Computed values

Q: What does DFT-r2SCAN give for Ti4MoPd3 intermetallic (No. 123)?
A: The electronic density of states near the Fermi level (within about 0.2 eV) is 1.102 states/eV per atom.

Q: What does DFT-r2SCAN give for the barium iridium oxide Ba2IrO4 (No. 139) (under uniaxial strain of -1% in the [110] direction)?
A: The electronic density of states near the Fermi level (within about 0.2 eV) is 0.498 states/eV per atom, the strain energy Es is 0.852 meV per atom and the axial stress under uniaxial loading (tensile positive) is -1.793 GPa.